First-principles data

According to LAK on r²SCAN geometries, an O atom (bonded to 1 In and 2 Ga; 1.70 Å from the defect) at interstitial H (charge +1; as a hydroxyl; nearest metals Ga at 2.5 Å, Zn at 2.5 Å, Zn at 2.7 Å, Ga at 2.8 Å and Ga at 3.0 Å) in glassy InGaZnO4 (remark: such values missed their lab check; a learned potential made the glass; includes a lasting rearrangement of the glass) has a quadrupole coupling C_Q of ¹⁷O of -4.51 MHz.